Within RPBE on r²SCAN geometries, Si diffusion by exchange with a vacancy in N3Nb4 (space group I4/mmm) (at a Nb lattice site with a paired Nb vacancy, rich limits bounded by the pure elements or by spontaneously forming vacancies, no competing compounds included) (remark: the same calculation in r2SCAN missed its lab check; diffusion in real samples may be far faster) is found to have an activation energy of diffusion with equilibrium vacancies (Nb-rich) of 4.40 eV and an activation energy of diffusion with equilibrium vacancies (N-rich) of 3.03 eV. Within optB86b-vdW on r²SCAN geometries, Fe diffusion by exchange with a vacancy in vanadium aluminum carbide (V2AlC) (space group P63/mmc) (on the Al sublattice, in a pair with one Al vacancy) (remark: the same calculation in r2SCAN missed its lab check; diffusion in real samples may be far faster) is found to have an activation energy of diffusion with equilibrium vacancies (against bulk Al) of 3.83 eV. Cu diffusion by exchange with a vacancy in iridium monosilicide (IrSi) (space group Pnma) (Ir-substitutional, in a pair with V_Ir, axes chosen so that c > a > b, rich limits at Δμ_i = 0 or zero vacancy formation energy, whichever is reached first, without other compounds) was studied in optB86b-vdW on r²SCAN geometries (remark: the same calculation in r2SCAN missed its lab check; an upper bound; diffusion in real samples may be far faster), where its activation energy of diffusion with equilibrium vacancies (Ir-rich) equals 4.47 eV and its activation energy of diffusion with equilibrium vacancies (Si-rich) equals 3.18 eV. Mo migration by the vacancy mechanism in Ni2Al3 (space group P-3m1) (on Ni's site, paired with a vacancy of Ni, rich limits set by the pure elements or spontaneous vacancies, ignoring other compounds) was studied in PBEsol on r²SCAN geometries (remark: the same calculation in r2SCAN missed its lab check; an upper bound; diffusion in real samples may be far faster), where its activation energy of diffusion with equilibrium vacancies (Ni-rich) equals 3.61 eV and its activation energy of diffusion with equilibrium vacancies (Al-rich) equals 2.05 eV. Al migration by the vacancy mechanism in OsAl (space group Pm-3m) (self-diffusion, rich limits set by the pure elements or spontaneous vacancies, ignoring other compounds) was studied in PBEsol on r²SCAN geometries (remark: the same calculation in r2SCAN missed its lab check; diffusion in real samples may be far faster), where its activation energy of diffusion with equilibrium vacancies (Os-rich) equals 6.08 eV and its activation energy of diffusion with equilibrium vacancies (Al-rich) equals 6.79 eV. In diffusion by exchange with a vacancy in ditantalum nitride (Ta2N) (space group P-31m) (at a Ta lattice site with a paired Ta vacancy, rich limits bounded by the pure elements or by spontaneously forming vacancies, no competing compounds included) was studied in DFT (r2SCAN) (remark: this method missed its lab check; diffusion in real samples may be far faster), where its activation energy of diffusion with equilibrium vacancies (Ta-rich) equals 6.08 eV and its activation energy of diffusion with equilibrium vacancies (N-rich) equals 4.54 eV. Rh migration by the vacancy mechanism in Al (space group Fm-3m) (on Al's site, paired with a vacancy of Al) was studied in PBEsol on r²SCAN geometries (remark: the same calculation in r2SCAN missed its lab check on differences between solutes), where its activation energy of diffusion with equilibrium vacancies equals 2.13 eV and its activation energy of diffusion at a fixed vacancy concentration equals 1.44 eV.